DFT results

We ran GGA-PBEsol on a Si_O center in rutile tin dioxide (space group P42/mnm, No. 136) (substituted fraction x = 1/16) and found that its ΔE_sub is 5.88 eV. When Cd substituting for Sb (next to 6 Te) in GeSb4STe6 (space group P-3m1) (1 in 16) is calculated with r2SCAN+rVV10, the ΔE_sub is -0.39 eV. When a Na_Ge center in chalcopyrite cadmium germanium arsenide (space group I-42d, No. 122) (substituted fraction x = 1/8) is calculated with r²SCAN, the ΔE_sub is 1.97 eV. When F substituting for O (2-fold site) in PdHgRh2O6 (space group Cmmm) (1 in 18) is calculated with r²SCAN, the ΔE_sub is -1.63 eV. We ran PET-OMAD-S (machine-learned potential) on a Sr_Nb center in 211 MAX phase Nb2AlC (substituted fraction x = 1/16) and found that its ΔE_sub is 3.38 eV. We ran r²SCAN on an As_Ga center in MAX-phase niobium gallium carbide (substituted fraction x = 1/8) (remark: doubtful) and found that its ΔE_sub is 0.05 eV. We ran r2SCAN+SOC on a Zn_As center in hexagonal Ba2Au2SnAs (space group P-6m2, No. 187) (substituted fraction x = 1/4) (remark: doubtful: it includes the strain energy of another functional's geometry) and found that its ΔE_sub is 1.36 eV. We ran SevenNet-l3i5 (machine-learned potential) on a Cd_Ag center in monoclinic AgCuAu2Sn2 (space group C2/m, No. 12) (substituted fraction x = 1/6) and found that its ΔE_sub is -0.05 eV.